Computed values

[ωB97M-V//r2SCAN+rVV10] W(CO)6 on a Si(100)-(2×1) slab whose dimers each hold one OH and one H, with all OH on the same side of the row, coverage 0.85 per nm², intact (remark: not checked against measurements): adsorption energy E_ads (negative = exothermic) = -0.57 eV
[transition-state theory on r2SCAN-D4//PBE0-D3(BJ)] gas-phase reaction Cu(NEtMe) → CuH + MeN=CHMe (remark: not checked against measurements): lg(k∞/s⁻¹) at T = 200 °C = -2.0, lg(k∞/s⁻¹) at T = 300 °C = 0.7, lg(k∞/s⁻¹) at T = 400 °C = 2.6
[TASK on r2SCAN geometries] GaN:O (P63mc, [O] = 2.7×10²¹ cm⁻³, 6.25% of N sites), periodic array of neutral dopants, at the undoped r2SCAN lattice, no spin-orbit coupling (remark: not checked against measurements; the Fermi level is uncertain): EF − EC = 1.850 eV
[RPBE//rev-vdW-DF2] HI(a) → H(a) + I(a) dissociation step on the Mo(110) facet (remark: not checked against measurements): reaction energy at infinite separation of the adsorbed species = -2.37 eV
[RPBE//rev-vdW-DF2] the reaction SiIN(CH3)2* → SiN(CH3)2* + I* on Si/Ti-terminated C54-TiSi2(131) (axes a < b < c) (remark: not checked against measurements; a bond is so stretched that an adsorbate may be little more than its pieces): reaction energy at infinite separation of the adsorbed species = -0.41 eV
[RPBE//rev-vdW-DF2] reaction COH* → OH* + C* on Ni/Si-terminated NiSi(010) (axes b < a < c): activation energy (Ea) relative to the adsorbed reactant state = 0.62 eV
[r2SCAN-D4//ωB97X-D3(BJ)] unimolecular decomposition of CHFBr2(g) to CFBr2(g) and H(g) (remark: not checked against measurements): bond cleavage energy at 0 K = 3.86 eV
[scalar-relativistic r2SCAN] isolated neutral S–V diatomic system, lowest electronic state found, spin-unrestricted (remark: spin-contaminated, so the true ground state's may differ): number of spin-up minus spin-down electrons with the atoms 0.5 Å apart = 1, number of spin-up minus spin-down electrons with the atoms 0.7 Å apart = 1
[scalar-relativistic PBE0] isolated neutral Mg–Ti diatomic system, lowest electronic state found, relative to the separate atoms (remark: not checked against measurements): interatomic potential at 1.6 Å = 7.424 eV, interatomic potential at 1.8 Å = 3.947 eV, interatomic potential at 2 Å = 2.000 eV, interatomic potential at 2.2 Å = 0.795 eV, interatomic potential at 2.4 Å = 0.116 eV, interatomic potential at 2.6 Å = -0.223 eV
[HSE06 (partly with r2SCAN force constants) + T-matrix and Boltzmann transport] beta-Si3N4, iron interstitial defect, charge +1, 3 unpaired electrons, no free-carrier scattering, 1e20 defects/cm³ (remark: the same calculation in r2SCAN missed its lab check on dopants that give free carriers; the defect's scattering is probably a little low; leaves out scattering by the defect's spin or reorientation; this method makes the pure crystal's conductivity far too high): average phonon-defect relaxation rate 1/τ at 2 THz, force-constant change only = 0.25 ns⁻¹, average phonon-defect relaxation rate 1/τ at 3 THz, force-constant change only = 3.5 ns⁻¹, average phonon-defect relaxation rate 1/τ at 4 THz, force-constant change only = 2.8 ns⁻¹, average phonon-defect relaxation rate 1/τ at 6 THz, force-constant change only = 7.3 ns⁻¹, average phonon-defect relaxation rate 1/τ at 8 THz, force-constant change only = 13 ns⁻¹, average phonon-defect relaxation rate 1/τ at 12 THz, force-constant change only = 22 ns⁻¹
[r2SCAN+rVV10] SrTiO3 perovskite with 2 Gd on Sr sites and 1 strontium vacancy per 4 f.u., lowest arrangement found, stress-free, space group Pm (remark: not checked against measurements): mean Gd–X distance (X = bonded atom) = 2.415 Å, shortest Gd–ligand distance = 2.318 Å, effective coordination number of Gd = 8, maximum displacement of gadolinium atoms from their ideal sites = 0.34 Å, mean Sr–X distance (X = bonded atom) = 2.618 Å, shortest Sr–ligand distance = 2.424 Å
[optB88-vdW//rev-vdW-DF2] RuCl adsorbed on Ru(0001) (remark: the same calculation in rev-vdW-DF2 missed its lab check): E_f [reference phases: Ru(s), HCl(g), H2(g)] = -0.40 eV
[DFT (r2SCAN)] interstitial O at the coincidence interface of Si-terminated NiSi2(111) with Ti-terminated TiN(111), one solute atom per 0.88 nm², matched at 7:12 surface cells, rotated by 10.9°, TiN strained by -2.8% and -2.8% (remark: not checked against measurements; an idealized interface, with no sites tried inside the TiN): segregation energy of the most favorable segregation site, with respect to an interstitial site in bulk NiSi2 (negative for binding) = -2.01 eV
[scalar-relativistic r2SCAN] an isolated pair of neutral Sn and Ta atoms, lowest electronic state found: HOMO level at 1.5 Å separation = -4.47 eV, HOMO level at 1.6 Å separation = -4.07 eV, HOMO level at 1.8 Å separation = -4.73 eV, HOMO level at 2 Å separation = -4.75 eV, HOMO level at 2.2 Å separation = -4.75 eV, HOMO level at 2.4 Å separation = -4.51 eV
[hybrid DFT (HSE06)] monoclinic HfO2 in P21/c, Tc on Hf's site, in its lowest form at each charge (remark: not checked against measurements): relaxation volume ΔV_rel of the -1 charge state, Fermi energy at the valence band edge = 0.9 Å3, relaxation volume at charge -1, Fermi level at the bottom of the conduction band = 0.8 Å3
[hybrid DFT (HSE06)] quartz (SiO2) in P3_221, phosphorus–carbon defect pair (P_Si–C_Si), in its lowest form at each charge (remark: not checked against measurements): minimum principal component of the elastic dipole tensor, charge state +1, Fermi level at the valence band maximum (positive for expansion) = -9.6 eV, middle eigenvalue of the elastic dipole tensor, charge state +1, EF at the valence band maximum (positive for lattice expansion) = -8.4 eV, maximum eigenvalue of the elastic dipole tensor Pij for q = +1 and EF = E_VBM (positive = expansive) = 0.9 eV
[hybrid DFT (HSE06)] O_S point defect in 1L Janus MoSSe (2H), free-standing (remark: such sites, shapes and spins missed their lab check): total magnetic moment (spin only) in charge state +1 = 1 μ_B, shortest O–Mo interatomic distance at charge +1 = 2.03 Å, QB(O) at q = +1 = -1.08 e, total magnetic moment (spin only) in charge state 0 = 0.0 μ_B, shortest O–Mo interatomic distance at charge 0 = 2.05 Å, QB(O) at q = 0 = -1.09 e
[ωB97M-V//ωB97X-D3(BJ)] the gas-phase dissociation SnHBr2⁺ → SnBr2 + H⁺ (remark: not checked against measurements): E_diss at 0 K = 6.61 eV
[scalar-relativistic r2SCAN] isolated neutral S–Rh diatomic system, lowest electronic state found, the interaction energy over the bare nuclei's repulsion (remark: not checked against measurements): screening function χ at an internuclear separation of 0.25 Å = 0.187, screening function χ at an internuclear separation of 0.3 Å = 0.149, screening function χ at an internuclear separation of 0.35 Å = 0.121, screening function χ at an internuclear separation of 0.4 Å = 0.0967, screening function χ at an internuclear separation of 0.45 Å = 0.0777, screening function χ at an internuclear separation of 0.5 Å = 0.0633
[DFT (r2SCAN)] Ca-Zr co-doped wurtzite AlN with 16.7% Ca and 16.7% Zr on the cation sites, (0001) film at -2% biaxial strain, one quasi-random Al32Ca8Zr8N48 cell (remark: not checked against measurements): static dielectric constant in the c-plane, strain-clamped = 10.16, clamped static relative permittivity along the c axis = 12.49
[rev-vdW-DF2] IrF6 adsorbed on Ir(111) precovered with 9.7 F per nm², 1.03 nm² cell (remark: this method missed its lab check on clean surfaces): E_ads (negative if bound) = -2.22 eV, change in E_ads with respect to the pristine surface (positive = less strongly bound) = 0.12 eV
[a collision-limit estimate on r2SCAN-D4//PBE0-D3(BJ) with Lindemann falloff] gas-phase reaction SiI3OCH(CH3)2 → SiI2OCH(CH3)2 + I (remark: not checked against measurements): log10 of an upper bound on the rate constant in s⁻¹ at 300 °C, in 100 Pa of N2 = -7.5
[RPBE ΔSCF on r2SCAN+rVV10 geometries] clean TiN(100) surface, surface Ti atom (bonded to 5 N, and to O of the adsorbate; 0.1 Å below the adsorbate-free surface's top heavy atom) beside intact adsorbed EtOH, coverage 0.86 per nm² (remark: its lab check passed, but had no case like this): ΔBE(Ti 2p3/2) vs. the substrate peak = 0.13 eV
[binary-encounter-Bethe (BEB) theory on Hartree-Fock orbitals with an ωB97M-V threshold] gaseous Re(OH), name: hydroxorhenium (remark: not checked against measurements; Hartree-Fock's electronic state may differ from DFT's): total electron-impact ionization cross section Q_ion(50 eV) = 6.88 Å², total electron-impact ionization cross section Q_ion(70 eV) = 7.13 Å², total electron-impact ionization cross section Q_ion(100 eV) = 6.92 Å², total electron-impact ionization cross section Q_ion(200 eV) = 5.58 Å², total electron-impact ionization cross section Q_ion(500 eV) = 3.35 Å², total electron-impact ionization cross section Q_ion(1000 eV) = 2.06 Å²
[hybrid DFT (HSE06)] F_O defect in a-In-Ga-Zn-O with a cation ratio of In:Ga:Zn = 2:1:3, mean over sites (remark: a learned potential made the glass; not checked against measurements; some of its traps are shallow in r2SCAN, and may ionise in a larger cell): (+/-) defect level below the bottom of the conduction band = -0.98 eV
[LAK] O vacancy in an Ru(0001)/amorphous SiO2/Ru(0001) stack with 1.1 more O per nm², 6.4 Å from the electrode's outer plane at interface 2, in the amorphous SiO2, at a site bonded to 2 Si, 10.5×10¹³ per cm² (remark: one site in one model): defect charge q for the Fermi level at that of the electrode = 0.00 e, Bader charge transfer from defect to electrode, in electrons gained by the electrode = 0.00
[r2SCAN+rVV10] SiCl4 on the clean rutile SnO2(110) surface, coverage 0.78 per nm², reacted: split into SiCl3 (on O and Sn) and Cl (on Sn), 1 Si-Cl bond opened (remark: not checked against measurements; depends on the slab's thickness; other products may be lower): energy change on reactive adsorption of the gas-phase molecule (negative if exothermic) = -2.90 eV
[DFT (r2SCAN)] a Ga dangling bond (backed by three N) near the interface of SiO2 on the polar faces of Al0.25Ga0.75N, 0.5 Å into the Al0.25Ga0.75N from interface 1, the metal face, (0001), of Al0.25Ga0.75N against SiO2 (remark: one site in one model; the same calculation in HSE06 failed its lab check on Si and SiC): effective correlation energy U_eff at charge state 0 = 0.59 eV
[LC-ωPBE-D3(BJ)/SMD//B3LYP-D4 with no outer waters and a literature proton hydration energy] the aqueous equilibrium [AuCl2(H2O)2]⁺ ⇌ [AuCl2(OH)(H2O)] + H⁺ (remark: the same calculation in ωB97M-V/SMD missed its lab check; the method's mean absolute error on like measurements is 4.1 log units): dissociation constant (pKa, 25 °C) = -5.4
[binary-encounter-Bethe (BEB) theory on Hartree-Fock orbitals with an ωB97M-V threshold] gaseous Zr(NMe2)(OH)3, name: (dimethylamido)trihydroxozirconium (remark: not checked against measurements; Hartree-Fock's electronic state may differ from DFT's): total electron-impact ionization cross section Q_ion(70 eV) = 16.9 Å², total electron-impact ionization cross section Q_ion(100 eV) = 16.9 Å², total electron-impact ionization cross section Q_ion(200 eV) = 14.0 Å², total electron-impact ionization cross section Q_ion(500 eV) = 8.53 Å², total electron-impact ionization cross section Q_ion(1000 eV) = 5.24 Å²
[harmonic transition-state theory on optB88-vdW//rev-vdW-DF2] the reaction SiCl3I* → SiCl3* + I* on Si-terminated Mo3Si(110) (remark: the same calculation in rev-vdW-DF2 missed its lab check on barriers; DFT didn't follow the whole path): log10 of the backward rate constant in site⁻¹ s⁻¹ at 300 °C and unit coverages = -1.0, common logarithm of the reaction probability per molecule striking the surface from the gas at 300 °C = 0.0
[r2SCAN + Landauer transport] Sc substituting for Al at the Σ11 (113)[1-10] symmetric tilt grain boundary in L12 Al3Sc, 0.9 solute atoms per nm² (remark: this method missed its lab check on pure metals' clean boundaries; may not be converged): solute contribution to the specific grain boundary resistance = -0.14 fΩ m², resistance-area product = 1.60 fΩ m², mean reflection coefficient for electrons = 47.8 %, ballistic Landauer conductance per unit area = 0.2986 ×10¹⁵ S/m²